Simulation summary

With PBE+D3(BJ), we obtain for ReSTe (P6̄m2) a formation energy of -0.06 eV per atom.
Calculations on Ni2HfTiO6 (R3) with RPBE yield a formation energy of -2.11 eV per atom.
With LAK, we obtain for HfTiSe4 (Pc) (remark: doubtful: it includes the strain energy of another functional's geometry) a formation energy of -1.08 eV per atom.
With PBE, we obtain for Cs₅NaSe₃ (P6̄2m) a formation energy of -0.96 eV per atom.